DFT results

Sb2Mn2O7 (Fd-3m)
functional: r2SCAN+rVV10
remark: not the ground state
net magnetic moment: 0.55 μB per atom